Calculated properties

formula  symmetry  case  method  remark  activation energy for migration in the (001) plane neglecting zero-point energy [eV]  ZPE-corrected (001) in-plane migration barrier (ZPE from r2SCAN) [eV]
tantalum heminitride  P-31m  O_{i} diffusion  RPBE on rescaled r²SCAN geometries  not checked against measurements  1.13  1.11